DFT results

Within TASK, a gallium dangling bond bonded to three N with Si substituted for the gallium atom, near the interface of SiO2 on the polar faces of Al0.25Ga0.75N (0.5 Å inside Al0.25Ga0.75N from interface 1, where its (0001) metal face meets SiO2) (remark: one site in one model; the same calculation in HSE06 missed its lab check) is found to have a transition level above valence band of Al0.25Ga0.75N (+1/0) of 2.67 eV. Within TASK, a V_N–H complex near the Si3N4/polar Al0.25Ga0.75N interface (1.2 Å into amorphous Si3N4 from interface 1 (metal-polar Al0.25Ga0.75N(0001)/Si3N4)) (remark: one site in one model; a metastable level in HSE06; the same calculation in HSE06 missed its lab check) is found to have a transition level above valence band of Al0.25Ga0.75N (+1/0) of 1.61 eV. a near-interface O_i at the Al0.25Ga0.75N(0001)/Al2O3 interface (5.9 Å into the Al0.25Ga0.75N from interface 1, the Ga face, (0001), of Al0.25Ga0.75N against Al2O3, bonded to 1 Al + 3 Ga at charge +2, bonded to 1 Al + 2 Ga at charge -2) was studied in DFT-r2SCAN (remark: one site in one model; includes a wider rearrangement of the stack; the defect moves or rebonds away from this site; the same calculation in HSE06 missed its lab check), where its transition level above valence band of Al0.25Ga0.75N (+2/0) equals 1.08 eV.